At the hybrid DFT (HSE06) level, the GeHgSe2(100) surface in Pmn21, orthorhombic (9.8 Å film) shows an electron affinity of 4.9 eV.

According to hybrid DFT (HSE06), the wurtzite indium(III) antimonide(10-10) surface (8.0 Å film) has an electron affinity of 3.7 eV. In the lab, InSb (F-43m) shows an electron affinity of 4.57 eV.

At the hybrid DFT (HSE06) level, a two-dimensional (2D) nanosheet of GST124 (GeSb2Te4) (remark: doubtful) shows an electron affinity of 4.2 eV.

According to DFT-PBE, the AlGaN2(11-20) surface in P3m1, trigonal (9.4 Å film) has an electron affinity of 3.4 eV.

At the HSE06@PBE level, the monoclinic zirconium dioxide(010) surface (10.4 Å film) shows an electron affinity of 1.3 eV. When ZrO2 (phase not stated) is measured, the electron affinity is 2.07 eV.

According to SCAN, the (100) surface of GeSi3 in Pmn21 (3.9 Å film, hydrogen-capped) has an electron affinity of 2.6 eV.

At the RPBE level, the (100) surface of SnSiO4 in Pmn21 (6.0 Å film) shows an electron affinity of 6.0 eV.

At the DFT-PBEsol level, the AlInO3(10-10) surface in P63/mmc, hexagonal (8.5 Å film) shows an electron affinity of 4.4 eV.

According to DFT (LDA), the (100) surface of Ga3PBi2 in Imm2 (4.2 Å film) has an electron affinity of 3.9 eV.

According to hybrid DFT (HSE06), a (110) slab of argutite (germania) (15.6 Å film) has an electron affinity of 5.7 eV.

According to HSE06@PBE, the AlAs2Ga(100) surface in Pmn21, orthorhombic (6.1 Å film) has an electron affinity of 4.7 eV.

At the DFT-PBE level, the (110) surface of AlSb in F-43m (13.1 Å film) shows an electron affinity of 3.9 eV. When it is measured, the electron affinity is 3.65 eV (single crystal, (110) face, photoelectric threshold minus gap).

At the HSE06@PBE level, the Al2GeO7Si(010) surface in Cm, monoclinic (3.9 Å film) shows an electron affinity of 4.1 eV.

According to HSE06+D3(BJ), a (0001) slab of stannic oxide (SnO2) in P3121, trigonal (8.3 Å film) has an electron affinity of 5.2 eV. In the lab, SnO2 (P42/mnm) shows an electron affinity of 4.8 eV.

According to HSE06@PBE, a two-dimensional (2D) nanosheet of Ga2SeTe in R3m, rhombohedral (1 layer) (remark: doubtful) has an electron affinity of 3.9 eV.

At the DFT (r2SCAN) level, the AlAsInP(11-20) surface in P3m1, trigonal (6.2 Å film) shows an electron affinity of 4.3 eV.

According to DFT-PBE, the (11-20) surface of Li2ZnSi3 in P3m1 (4.1 Å film) has an electron affinity of 3.6 eV.

According to DFT (r2SCAN), the AsIn2P(11-20) surface in R3m, rhombohedral (6.3 Å film) has an electron affinity of 4.5 eV.

At the DFT (LDA) level, the As5Ga6P(010) surface in Cm, monoclinic (18.2 Å film) shows an electron affinity of 4.3 eV.

According to DFT-PBEsol, the SSeSn2(100) surface in Pmn21, orthorhombic (6.2 Å film) has an electron affinity of 4.4 eV.

According to DFT-PBE, a (001) slab of scandium aluminate (ScAlO3) in C2/m, monoclinic (6.4 Å film) has an electron affinity of 2.4 eV.

At the DFT-PBE level, a two-dimensional (2D) nanosheet of MoO6W in Pmc21, orthorhombic (2 layers) (remark: doubtful) shows an electron affinity of 8.0 eV.

At the DFT-PBE level, a sheet of Bi2Sb2Se2STe3 (remark: doubtful) shows an electron affinity of 4.7 eV.

According to hybrid DFT (HSE06), a two-dimensional (2D) nanosheet of rhombohedral antimony triiodide (1 layer) has an electron affinity of 3.8 eV.

According to HSE06@PBE, a two-dimensional (2D) nanosheet of BiSbTe3 has an electron affinity of 4.1 eV.

According to PBE+D3(BJ), the (010) surface of InGaAlSb3 in Imm2 (4.4 Å film) has an electron affinity of 4.0 eV.

According to DFT-PBE, the Al2CTe(11-20) surface in R3m, rhombohedral (7.2 Å film) has an electron affinity of 3.9 eV.

According to HSE06@PBE, the trirutile magnesium tantalate(001) surface (18.4 Å film) has an electron affinity of 4.0 eV.

At the HSE06@PBE level, a (0001) slab of hexagonal diamond (carbon) (12.5 Å film, hydrogen-capped) shows an electron affinity of 0.7 eV.

According to revPBE, a (010) film of GaAl2As3 (about 12 Å thick ({110} on the underlying cubic axes), with P for the outermost As) has an electron affinity of 4.1 eV.

According to DFT-PBEsol, the (010) surface of Al5InN6 in C2/m (8.9 Å film) has an electron affinity of 4.2 eV.

According to DFT-PBEsol, the GeN2OSi(100) surface in P21, monoclinic (4.8 Å film) has an electron affinity of 4.3 eV.